formula & system & functional & remark & n/N_D \\
\hline
ZnO (P63mc) with Bi on 6.25% of the Zn sites (2.6×10²¹ cm⁻³) & periodic array of neutral dopants, at the undoped r2SCAN lattice, no spin-orbit coupling & LAK on r2SCAN geometries & not checked against measurements; one dopant per cell can't show mixed charge states & 1 \\
MgZnO₂, Pmc2₁ phase, with 12.5% of Mg replaced by Nb (2.6 × 10^21 cm^-3) & atomically ordered alloy, neutral dopants on a regular lattice, r2SCAN cell of the dopant-free crystal, SOC off & HSE06 on r2SCAN geometries & not checked against measurements; one dopant per cell can't show mixed charge states & 1 \\